Simulation summary

- [La(C6H4O2)2(H2O)5]⁻(aq), distorted capped square antiprismatic, singlet, ligand bound by 4 phenolic O; ligand, in any protonation state: catecholate: ωB97M-V/SMD//B3LYP-D4 with no outer waters lowest Wiberg bond order from La to the ligand's phenolic O 0.31, highest Wiberg bond order from La to the ligand's phenolic O 0.38, smallest Wiberg bond order among the La–OH2 bonds 0.17, largest Wiberg index between lanthanum and any aqua ligand 0.21